Simulation summary

r²SCAN run on SnGeSi4O12 [C2, #5] (remark: doubtful: it includes the strain energy of another functional's geometry) finished: energy of mixing from GeSi2O6 and SnSi2O6 in the C2 structure = 3.488 meV/atom